| Formula | Case | Theory | Remark | Ta 4f BE shift vs. TaF5(g) (solid from E_F, gas from E_vac) [eV] | Ta 4f CLS vs. the average BE in the defect-free electrode interior [eV] |
|---|---|---|---|---|---|
| monoclinic HfO2(001) between TaN(001) electrodes | Ta atom (bonded to 5 N at 1.97 to 2.53 Å; 2.0 Å from the defect's centre; in the electrode's outer plane) at an O vacancy (2.0 Å into the monoclinic HfO2(001) from the electrode's outer plane) in a stack | LAK ΔSCF on r²SCAN geometries | atoms' shifts narrowly missed their lab check; one small model of the interface; the stack has a lower, rebuilt form; atoms move off their sites | -11.51 | 0.35 |